Computed values

crystal & system & method & remark & result \\
\hline
bare α-Al2O3(0001) & O atom (bonded to C, and to Al of the surface; accepting an H bond from O) of intact adsorbed acetylacetone (enol), coverage 0.73 per nm² & r2SCAN ΔSCF on r2SCAN+rVV10 geometries & at best metastable, as a reacted form is lower & O 1s initial-state shift vs. the substrate line 2.63 eV \\
α-cristobalite SiO$_2$(101) surface with 4.9 single silanol groups per nm² & O atom (in C7H12HfNO2; bonded to O and Hf) of the adsorbed product of the step O-Hf(C5H5)(NMe2)2* + H2O2 → O-Hf(C5H5)(NMe2)(OOH)* + HNMe2 (earlier: HfCp(NMe2)3 binds at O-H and loses NMe2 as HNMe2), 0.61 nm⁻² coverage & r2SCAN ΔSCF on r2SCAN+rVV10 geometries & not checked against measurements; the product may have lower forms & initial-state part of the O 1s shift (relative to O bonded to H and O in gaseous H2O2) -0.38 eV \\
hydroxylated monoclinic HfO2(-111), with 2.3 terminal OH and 2.3 bridging OH per nm² & O atom (in C6H18HfN3O3; bonded to C, O and Hf) of the adsorbed product of the step O-Hf(NMe2)3* + O3 → O-Hf(NMe2)2(NMeCH2-OOOH)* (earlier: Hf(NMe2)4 binds at O-H and loses NMe2 as HNMe2), coverage 0.76 per nm² & r2SCAN ΔSCF on r2SCAN+rVV10 geometries & its lab check passed, but had no case like this; the product may have lower forms & O 1s initial-state shift vs. the substrate line 2.80 eV \\